Simulation summary

Sc5Tl2B8 in R-3m was studied in r²SCAN+rVV10, where its formation energy from the elements equals -0.74 eV per atom.

Within r2SCAN, an orthorhombic Lu2W3O12(100) slab is found to have a surface energy σ of 0.43 J/m2.

Within r²SCAN+rVV10, Pb8Tb18RuI18 in P-3m1 (remark: 4f moments left out; the magnetic order is undecided) is found to have a magnetization M of 0.02 μB/atom.

A neutral oxygen-site vacancy in Ca2LaAl3Sn2O12 in I41/acd was studied in r²SCAN+rVV10, where its net moment change per monovacancy (ΔM_vac) equals 0.00 Bohr magnetons.